tetragonal AgLiMnAsTe$_{4}$ (I$\bar{4}$) by optB86b-vdW (remark: doubtful: it includes the strain energy of another functional's geometry) -> alloy formation enthalpy from the I$\bar{4}$2m parent compounds AgLi$_{2}$AsTe$_{4}$ and AgMn$_{2}$AsTe$_{4}$ -43.74 meV atom⁻¹